Calculated properties

[DFT-PBEsol] FrCs3Br4Cl4 [Amm2]: ΔEf = -1.5 eV per atom
[DFT-HSE06] YTaO4 [Cmc21]: calculated bandgap energy = 5.2 eV; vs experiment: YTaO4 (phase not stated): optical gap 5.0 eV (luminescence excitation spectrum)
[PET-OMat-S (machine-learned potential)] Co2Si (dicobalt silicide) [Fm-3m], -1% biaxial strain in the (001) plane (remark: without LO-TO splitting): highest phonon wavenumber at q = 0 (without LO–TO splitting) = 427 cm⁻¹
[optB88-vdW] Na2Mg2SbP [P4/nmm], 2 + 2 superlattice: average electron effective mass = 0.15 m₀